Computed values

Q: What does r²SCAN give for a Ga atom (bonded to 5 O at 1.84 to 2.15 Å) (the lower in coupling of 2 such) in InGaZnO4 (amorphous, quench rate = 270 K/ps) (defect-free quenched configuration #3) (remark: such values missed their lab check; a learned potential made the glass)?
A: The C_Q(⁷¹Ga) is -16.3 MHz and the electric-field-gradient (EFG) asymmetry η is 0.31.